Computed values

We ran r²SCAN on B4Ir4Sr (P42/n) and found that its net magnetic moment is 0.00 μB per atom.

When ordered Ga0.25Al0.75 (R-3m) is calculated with r²SCAN, the net magnetic moment is 0.00 μB per atom.

When Ge2O6Pb (P-31m) is calculated with PBEsol, the net magnetic moment is 0.00 μB per atom.

We ran r²SCAN+U on BaNi2O8Si2 (P-1) and found that its net magnetic moment is 0.00 μB per atom.